InGaZnO4 with an amorphous structure, Ga atom (bonded to 4 O; 2.38 Å from the defect) at interstitial H (charge +1; as a hydroxyl; nearest metals Ga at 2.4 Å, Ga at 2.5 Å, In at 2.5 Å, In at 2.6 Å and Zn at 3.3 Å)
functional: HSE06 on r2SCAN geometries
remark: such values missed their lab check; a learned potential made the glass
nuclear quadrupole coupling constant C_Q of ⁷¹Ga: -11.6 MHz

amorphous In-Ga-Zn-O (In:Ga:Zn = 3:1:2), Ga atom (bonded to 4 O; 3.68 Å from the defect) at an O vacancy holding one H (charge -1; as H on metal; the missing O was bonded to 2 In and 1 Ga; nearest metals Ga at 1.8 Å, In at 2.2 Å, In at 2.4 Å, Ga at 3.4 Å and Zn at 3.5 Å)
functional: HSE06 on r2SCAN geometries
remark: such values missed their lab check; a learned potential made the glass; it may ionize in a larger cell; metals trap two of the electrons, and in HSE06 such forms are almost never as stable as charge +1
nuclear quadrupole coupling constant C_Q of ⁷¹Ga: -15.2 MHz

amorphous In-Ga-Zn oxide (In:Ga:Zn = 1:3:2), Ga atom (bonded to 5 O; to 4 O without the defect; 3.51 Å from the defect) at an O vacancy (charge +2; the missing O was bonded to 3 Ga; nearest metals Ga at 1.7 Å, Ga at 1.9 Å, Zn at 3.1 Å, Zn at 3.3 Å and Ga at 3.4 Å)
functional: r2SCAN meta-GGA
remark: such values missed their lab check; a learned potential made the glass; includes a lasting rearrangement of the glass
nuclear quadrupole coupling constant C_Q of ⁷¹Ga: -11.9 MHz
asymmetry ηQ of the quadrupole coupling tensor: 0.75

Ga2O3 with an amorphous structure, Ga atom (bonded to 6 O at 1.89 to 2.23 Å), defect-free, melt-quenched sample 2
functional: HSE06 on r2SCAN geometries
remark: such values missed their lab check; a learned potential made the glass
nuclear quadrupole coupling constant C_Q of ⁷¹Ga: 17.6 MHz

amorphous In-Ga-Zn-O (In:Ga:Zn = 1:1:2), Ga atom (bonded to 4 O at 1.82 to 1.87 Å), defect-free, melt-quenched sample 5
functional: HSE06 on r2SCAN geometries
remark: such values missed their lab check; a learned potential made the glass; the sign means little, as η is near 1
nuclear quadrupole coupling constant C_Q of ⁷¹Ga: -8.1 MHz